| Compound | Symmetry | Theory | Formation energy per atom [eV/atom] | experiment |
|---|---|---|---|---|
| hexagonal Li2O2 | P63/mmc | r2SCAN meta-GGA | -1.53 | formation enthalpy -151.7 kcal/mol (298 K) |